| compound | symmetry | theory | r²SCAN bandgap including SOC [eV] |
|---|---|---|---|
| strontium thorium zirconium nitride (Sr2ThZrN4) | P2/m | r2SCAN+SOC | 0.25 |